Computed values

r2SCAN+D3(BJ)-ATM run on Hf3Ta2C5 [C2/m], neutral Hf on the Ta site, periodic cell with 30 atoms finished: D(E) averaged from about 0.4 eV below to about 0.4 eV above EF = 0.224 states/eV per atom